monoclinic Rb2LaLuTe4 [P2/m] | SevenNet-0 (machine-learned potential) | arithmetic mean of the Voigt and Reuss shear moduli: 10.33 GPa | VRH Young's modulus: 26.80 GPa | ν (Hill average): 0.298 | polycrystalline longitudinal sound velocity: 2.614 km s⁻¹ | vt (polycrystal): 1.403 km s⁻¹ | elastic Debye temperature θD: 137.1 K
rhombohedral ZnBi2Te [R3m] | PET-OMAD-S+D3(BJ) (machine-learned potential) | arithmetic mean of the Voigt and Reuss shear moduli: 15.28 GPa | VRH Young's modulus: 40.67 GPa | C11: 59.90 GPa | C12: 31.25 GPa | C13: 27.10 GPa | C33: 70.29 GPa
trigonal ZnMnF6 [P312] | MACE-MPA-0 (machine-learned potential) | lowest ω_opt(Γ) (< 0 if imaginary): 123.1 1/cm
tetragonal Mn2FeAl3 [P4/mmm], +1% biaxial strain in the (001) plane | SOGGA | net spin moment: 0.0 μB per atom
famatinite-type In0.75Ga0.25As, -1.5% uniaxial strain along [001] | PBEsol | average volume per atom: 27 Å³ per atom
rhombohedral FeZnZr2O6 [R3] | r²SCAN | average volume per atom: 12 Å³ per atom
orthorhombic TaWC2 [Imm2] | BEEF-vdW | density of states within about 0.2 eV of the Fermi energy: 0.645 states/eV per atom
orthorhombic NiGaSe2 [Fdd2] | PBEsol+DMFT | largest long-lived d-shell local moment in the paramagnetic state: 0.889 μ_B | largest instantaneous d-shell magnetic moment: 1.037 μ_B
trigonal CoPd2CuSn4 [P3m1] | r²SCAN | theoretical band gap: 0.0 eV
CuScTe2 [I-42d] | PBEsol | formation energy from the elements: -0.6 eV/atom
La4O3 [I4/mmm], -1% biaxial strain in the (001) plane | PBEsol | density of states within about 0.2 eV of the Fermi energy: 0.632 states/eV per atom | E(ε) − E(0): 2.464 meV per atom | average in-plane normal stress (+ tensile, − compressive): -2.238 GPa
V2AlO6 [C2/m] | r²SCAN | formation energy from the elements: -2.7 eV/atom
orthorhombic ordered In0.5Al3.5NAs3 [Pmm2] | PET-OMAD-S (machine-learned potential) | average volume per atom: 20 Å³ per atom
Nb6InGa [Pm-3], +2.4% uniaxial strain along [111], other dimensions held | r²SCAN | uniaxial stress (tension positive): 4.316 GPa
CoPd3 [P4/nmm] | r²SCAN | average volume per atom: 14 Å³ per atom
rhombohedral VCoNiSi3 [R3m] | TASK | onset energy of strong light absorption (abs. coeff. 10/μm): 1.341 eV | R at 589 nm: 47.12 % | n at 589 nm: 4.279 | k (589 nm): 2.121 | n at 193 nm: 2.006 | k (193 nm): 2.404